Simulation summary

YbMnSb2 (space group P4/nmm), Cd substituting for Sb (8-fold site), 1 in 16; hybrid DFT (HSE06) (remark: doubtful; 4f moments left out); total magnetization of the cell 0.250 μ_B; largest single-site spin moment (m_max) 4.302 μ_B
Zn2SiO4 phase II, substitutional Au on the Si site, substituted fraction x = 1/4; DFT-PBEsol; total magnetization of the cell 0.999 μ_B; largest single-site spin moment (m_max) 0.271 μ_B
NaAg2InCl6 (space group R3), substitutional Pb on the In site, substituted fraction x = 1/4; r²SCAN+rVV10 (remark: doubtful); total magnetization of the cell 0.497 μ_B; largest single-site spin moment (m_max) 0.049 μ_B
Ga3Al3AsSb5 (space group P3m1), neutral Ga-on-Sb antisite (site 1 of 5), supercell size: 36 atoms; DFT (LDA) (remark: doubtful); total magnetization of the cell 0.002 μ_B
ordered W0.5Mo0.5S1.75Te0.25 (space group Pm), substitutional Bi on the Mo site (next to 5 S and 1 Te), substituted fraction x = 1/4; DD-RSH-CAM (remark: doubtful); total magnetization of the cell 0.500 μ_B; largest single-site spin moment (m_max) 0.099 μ_B
yttrium aluminum garnet (Y3Al5O12), substitutional Hf on the Y site, substituted fraction x = 1/12; TM; total magnetization of the cell 1 μ_B; largest single-site spin moment (m_max) 0.447 μ_B
Mg5ZnO6 (space group R3), substitutional Ag on the Mg site (site 3 of 3), substituted fraction x = 1/20; DFT (LDA); total magnetization of the cell 1 μ_B; largest single-site spin moment (m_max) 0.351 μ_B
ordered BaZr0.5Ti0.5N2 (space group P4mm), substitutional O on the N site (next to 1 Zr), substituted fraction x = 1/16; DFT-PBEsol (remark: doubtful); total magnetization of the cell 0.423 μ_B; largest single-site spin moment (m_max) 0.057 μ_B
BaHOCl (space group Pnma), neutral vacant Cl site, supercell size: 32 atoms; DFT-PBEsol; total magnetization of the cell 1 μ_B; largest single-site spin moment (m_max) 0.027 μ_B
In6GaP4As3 (space group P1), neutral In-on-P antisite (site 3 of 4), supercell size: 28 atoms; DFT-PBEsol (remark: doubtful); total magnetization of the cell 0.151 μ_B; largest single-site spin moment (m_max) 0.020 μ_B
ringwoodite (Mg2SiO4), substitutional Cu on the Si site, substituted fraction x = 1/8; PBEsol+SOC; total magnetization of the cell 2.993 μ_B; largest single-site spin moment (m_max) 1.011 μ_B; maximum absolute local orbital moment 0.110 μ_B
HfS3 (space group P21/m), substitutional Cr on the S site (site 2 of 3), substituted fraction x = 1/24; r²SCAN0; total magnetization of the cell 4 μ_B; largest single-site spin moment (m_max) 3.712 μ_B